Computed values

| formula | case | theory | remark | minimum adsorbate–surface C–Ru distance [Å] | length of the longest C-C bond within the adsorbed species [Å] |
|---|---|---|---|---|---|
| CCHC(CC)CHCHCC on O-precovered Ru(0001) (9.8 O/nm²) | cell cross-section 1.02 nm^2 | rev-vdW-DF2 | the layer rearranges into a higher form than its reference, and a lower one may exist; an adsorbed state may be short-lived | 1.95 | 1.45 |